First-principles data

[DFT-r2SCAN] MgV₄GaC₂ (P6̄m2), (112̄0)-oriented surface, 7.3 Å thick layer: surface energy γ = 2.65 J/m^2
[HSE12+SOC] TaVW₄ (P4/mmm), (110)-oriented surface, 8.9 Å thick layer (remark: doubtful: it includes the strain energy of another functional's geometry): surface energy γ = 3.55 J/m^2